{"compound": "tungsten(VI) oxide", "space_group": "P4/nmm, #129", "method": "GGA-PBEsol", "remark": "doubtful: it includes the strain energy of another functional's geometry", "energy relative to the P4/ncc phase [meV per atom]": 0.790}
{"compound": "Mo4Re", "space_group": "C2/m, #12", "system": "+1% biaxial strain in the (001) plane", "method": "GGA-PBEsol", "volume [Å3/atom]": 15}
{"compound": "NiCoSi2", "space_group": "P4/mmm, #123", "method": "LDA (VWN)", "DOS within ~0.2 eV of EF [states/eV per atom]": 0.528, "average Fermi velocity [10⁵ m/s]": 4.213}
{"compound": "Ho3Mn5Au4Cu2", "space_group": "Pmmn, #59", "method": "GGA-PBE", "volume [Å3/atom]": 18}